First-principles data

We ran r²SCAN ΔSCF on HSE06 geometries on an O atom (bonded to 1 Zn at 1.99 Å and 2 In at 2.04 Å; 3.5 Å from the defect's centre; 1.2 Å into the amorphous InGaZnO4 from the interface) at an O vacancy with added H (charge +1; 1.3 Å into the amorphous SiO2 from the interface) in a stack of amorphous SiO2 on amorphous InGaZnO4 (remark: atoms' shifts narrowly missed their lab check; one small model of the interface; includes a wider rearrangement of the stack; atoms move off their sites; the passivant doesn't stay bonded at the defect; a lower structure may be missing) and found that its core-level O 1s binding-energy shift (relative to the mean line inside the amorphous InGaZnO4 without the defect) is -0.06 eV. We ran HSE06 ΔSCF on r²SCAN+rVV10 geometries on a C atom (in C8H11O2Si; bonded to H and 2 C; one of 5 alike) of the adsorbed product of the step O-H* + SiPh(OMe)3 → O-SiPh(OMe)2* + MeOH on hydroxylated α-Al2O3(0001), with 15.3 bridging OH per nm² (coverage 0.73 per nm²) (remark: not checked against measurements; the product may have lower forms) and found that its core-level C 1s binding-energy shift (relative to C bonded to H and 2 C in gaseous SiPh(OMe)3, a mean over 2 such atoms) is -0.75 eV. We ran ωB97M-V//ωB97X-D3(BJ) on the gas-phase dissociative electron attachment e⁻ + PtMe3(NH2) → PtMe3⁻ + NH2 (remark: not checked against measurements) and found that its thermochemical threshold energy at 0 K is 0.54 eV. We ran r2SCAN on interstitial O near the interface of orthorhombic Hf0.5Zr0.5O2(100) on amorphous Al2O3 (4.4 Å into the amorphous Al2O3 from interface 1, bonded to 3 Al at charge 0, bonded to 3 Al at charge -2) (remark: one site in one model; the defect moves or rebonds away from this site; not converged with the cell's size; a charge may be bound only by the small cell; its depth differs with its charge; the same calculation in HSE06 missed its lab check) and found that its effective correlation energy U (charge -1) is -0.44 eV. We ran harmonic transition-state theory on RPBE//rev-vdW-DF2 on the reaction Ni(tmeda)Cl* + AlH(CH3)2Cl* → Ni(tmeda)(CH3)Cl* + AlH(CH3)Cl* on Al-terminated Ni2Al3(10-11) (tmeda: tetramethylethylenediamine) (remark: the barrier may be far too high, as the path may not begin at the reactant's lowest pose) and found that its log10 of the forward rate constant in s⁻¹ (200 °C, per site at unit coverages) is -7.0, its log10 of the forward rate constant in s⁻¹ (300 °C, per site at unit coverages) is -3.5 and its log10 of the forward rate constant in s⁻¹ (400 °C, per site at unit coverages) is -1.0. We ran r²SCAN+rVV10 on the reaction In (adatom) + Ga (top layer) → In (top layer) + Ga (adatom) (incorporation of an adatom) on clean (110) face of GaSb (lateral cell area of 1.58 nm²) (remark: not checked against measurements; includes a rearrangement of the surface) and found that its incorporation energy (negative if favourable) is 0.30 eV. We ran G0W0@ωB97X-D3(BJ)//ωB97X-D3(BJ) on gaseous Si(CH2Ph)F3 (name: (benzyl)trifluorosilane) and found that its binding energy of occupied level 19 (counted from the highest, with levels of like energy grouped) is 19.7 eV and its binding energy of occupied level 20 (counted from the highest, with levels of like energy grouped) is 20.0 eV. We ran PBE0-D3(BJ)/SMD//B3LYP-D4 on cleavage of the B–N bond between B(NH$_2$)$_2$ and NHB(NH$_2$)$_2$ by acid (H$_3$O⁺) hydrolysis (aq), cluster model of BN (3 additional explicit H₂O, etchant at 1 mol L⁻¹, associative reaction path) (remark: this method missed its lab check; in ωB97M-V/SMD it lies below a neighboring minimum, so is no barrier from that side) and found that its Gibbs energy of the fourth transition state relative to the separated reactants (H transfer, 25 °C) is -36.2 kJ/mol and its Gibbs energy of the fifth transition state relative to the separated reactants (H transfer, 25 °C) is -38.7 kJ/mol. When F on O's site next to N on O's site in cubic Sc2O3 (space group Ia-3) (charge 0, C1 symmetry, local vibrational mode: the only one, mainly a stretch of Sc-N) is calculated with PBEsol at r²SCAN's lattice (remark: its lab check passed, but had no case like this; may lie within the host's longitudinal optical band), the harmonic wavenumber is 710 cm-1. We ran r²SCAN on HSE06 geometries on Ca on Hf's site next to a vacancy of O in monoclinic HfO2 (space group P21/c) (charge -1, spin 1/2, on the O site with 3 Hf at a mean 2.08 Å, about C1 symmetry, nucleus: O with 3 Hf at 2.06 to 2.11 Å, 2.11 Å from the atom with the most spin) (remark: in a test radical the isotropic part was over 25% off the all-electron value) and found that its isotropic ¹⁷O hyperfine coupling a is -9.66 MHz and its axial ¹⁷O hyperfine coupling b (A∥ = a + 2b) is -3.65 MHz. When a surface O atom (bonded to 2 Ta; 1.9 Å below the adsorbate-free surface's top heavy atom) beside the adsorbed product of the step O-H* + O-Ti(NMe2)3* → (O)2Ti(NMe2)2* + HNMe2 (earlier: Ti(NMe2)4 binds at O-H and loses NMe2 as HNMe2) on amorphous Ta$_2$O$_5$ with a surface OH density of 4.7 nm⁻² (adsorbed at a surface density of 0.79 × 10¹⁴ per cm²) is calculated with r²SCAN+rVV10 (remark: one small patch, and a learned potential made the glass; the surface is metastable, as it has a lower form; the product may have lower forms), the shortest bond length O-Ta is 1.88 Å and the longest bond length O-Ta is 1.93 Å. When a sulfur–vacancy defect pair (S$_{P}$–Vac$_{Ga}$) in gallium monophosphide (charge 0, spin 1, about C3v symmetry, nucleus: Ga with 4 P at 2.36 Å, 4.59 Å from the atom with the most spin, mean of 6 alike) is calculated with PBEsol on HSE06 geometries, the net spin on the atom (in its Voronoi cell) is 0.000 electrons. When a boron–fluorine defect pair (B$_{Ga}$–F$_{i}$) in gallium mononitride (q = 0, point group C1, approximately Cs) is calculated with HSE06 at r²SCAN's lattice, the bond length B-F (at the defect) is 1.376 Å. We ran HISS on an O vacancy near the interface of SiO$_2$ on strain-relaxed Si$_{0.25}$Ge$_{0.75}$(001) (d = 1.6 Å from interface 2 into a-SiO$_2$, local coordination 2 × Si) (remark: one site in one model; the same calculation in HSE06 missed its lab check) and found that its effective correlation energy U (charge +1) is -2.40 eV. When gaseous Hf(NHMe)(NMe2)3 (name: tris(dimethylamido)(methylamido)hafnium) is calculated with G0W0@ωB97X-D3(BJ)//ωB97X-D3(BJ) (remark: not checked against measurements), the binding energy of occupied level 19 (counted from the highest, with levels of like energy grouped) is 26.0 eV, the binding energy of occupied level 20 (counted from the highest, with levels of like energy grouped) is 26.8 eV and the binding energy of occupied level 21 (counted from the highest, with levels of like energy grouped) is 39.2 eV. When nickel at an interstitial site (Ni$_{i}$) in cubic ordered Ga$_{0.25}$Al$_{0.75}$P (space group P$\bar{4}$3m, cubic) (ordered alloy) is calculated with HSE06 (remark: a lower state may be missing; this method missed its lab check on levels), the emission width at 300 K (electron capture at charge +1) is 0.25 eV.